Computed values

When a Ga atom (bonded to 4 O at 1.85 to 1.94 Å) in InGaZnO4 with an amorphous structure (defect-free, quenched sample 1) is calculated with r2SCAN with semicore states (remark: such values missed their lab check; a learned potential made the glass), the quadrupole coupling C_Q of ⁷¹Ga is 25.1 MHz.